Calculated properties

- beta-Si3N4, P in an interstitial position, 1×10²⁰ defects per cm³ in the +2 charge state, 1 unpaired spin each, without phonon-carrier scattering, isotropic average: r2SCAN + T-matrix and Boltzmann transport (remark: this method missed its lab check on dopants that give free carriers; the defect's scattering is probably a little low; leaves out scattering by the defect's spin or reorientation; this method makes the pure crystal's conductivity far too high) added lattice thermal resistivity Δ(1/κ_L) at 300 K 4.9 m K/kW